Simulation summary

formula & space group & system & functional & remark & result & observed \\
\hline
Zr2HfTiO8 & Immm, orthorhombic & - & DFT (LDA) & - & V/N 11.8 Å³ per atom & - \\
NbPSe & Immm, orthorhombic & (100) surface plane, 3.4 Å film & DFT-r2SCAN & doubtful: it includes the strain energy of another functional's geometry & surface energy γ 0.83 J m-2 & - \\
W2MoS4Se2 & - & neutral S-site vacancy (V_S) (site 2 of 4) in a sheet, 27-atom cell & HSE06@PBE & doubtful & conduction band minimum below the vacuum level 4.10 eV & - \\
HgCdS2 & Cm, monoclinic & - & DFT-PBE & - & theoretical largest Eg near the Fermi energy 0.247 eV; theoretical energy gap between occupied and unoccupied states 0.247 eV & - \\
trigonal Te & - & (0001) surface plane, 11.9 Å film & DFT-PBE & - & conduction band minimum below the vacuum level 4.97 eV & Te (hexagonal, P3121): electron affinity = 4.44 eV \\
TaWTe4 & P-6m2, hexagonal & - & DFT-PBE & - & near-Fermi-level density of states (DOS, window half-width ≈ 0.4 eV) 0.441 states/eV per atom & - \\
tetragonal BaFe2As2 & I4/mmm, tetragonal & substitutional P impurity at the As site (P_As), 25% P & DFT-PBE & doubtful & near-Fermi-level density of states (DOS, window half-width ≈ 0.4 eV) 0.746 states/eV per atom & - \\
ZrTiSe4 & P2/m, monoclinic & nanosheet, 3 layers & PBE+D3(BJ) & - & electron work function 5.37 eV & - \\
KHg2 & Imma, orthorhombic & - & DFT-r2SCAN & - & near-Fermi-level density of states (DOS, window half-width ≈ 0.2 eV) 0.505 states/eV per atom & - \\
wurtzite GaN & P63mc, hexagonal & (10-10) surface plane, 5.6 Å film & HSE06@PBE & - & valence band maximum below the vacuum level 6.59 eV & GaN (P63mc): ionisation energy = 7.5 eV (p-type; sum of electron affinity and band gap) \\
HfSSe & P3m1, trigonal & substitutional Cl impurity at the Se site (Cl_Se), 1 in 9 & DFT-r2SCAN & doubtful: it includes the strain energy of another functional's geometry & ΔE_sub -0.40 eV & - \\
AlCl3 & C2/m, monoclinic & nanosheet, 1 layer & HSE06@PBE & - & theoretical Eg^dir 7.038 eV & - \\
Ni3In2Sb2 & C2/m, monoclinic & (001) surface plane, 5.1 Å film & DFT-r2SCAN & - & electron work function 4.36 eV & - \\
fcc Zr & - & neutral native Zr interstitial (Zr_i), 27-atom cell & DFT-PBEsol & - & near-Fermi-level density of states (DOS, window half-width ≈ 0.4 eV) 1.293 states/eV per atom & - \\
TaMoS2Te2 & P-6m2 & - & rev-vdW-DF2 & - & near-Fermi-level density of states (DOS, window half-width ≈ 0.4 eV) 0.556 states/eV per atom & - \\
CdPbO2 & P4mm, tetragonal & - & r2SCAN+rVV10 & - & direction-averaged hole mass mh (harmonic mean) 0.977 m_e & - \\